Computed values

aqueous [Ga(C$_{6}$H$_{5}$N$_{3}$)$_{2}$(H$_{2}$O)$_{4}$]³⁺ ion, octahedral, singlet, ligand bound by 2 ring N, protonated at ring N ×2; ligand, in any protonation state: benzotriazole; ωB97M-V/SMD//B3LYP-D4 with no outer waters; Wiberg bond order from Ga to the ligand's ring N: 0.46; Wiberg bond order from Ga to water: 0.39